According to r²SCAN+rVV10, ZB indium(III) phosphide (+2% uniaxial strain along [111], other dimensions held) has a conduction-band effective mass of 0.07 m₀. Experiment gives unstrained InP (F-43m) an electron mass of 0.077 m_e (conductivity). At the PET-OMAD-S (machine-learned potential) level, GePb₃ (P-4m2, no. 115) (at 2 GPa) shows an average volume per atom of 35 Å^3/atom.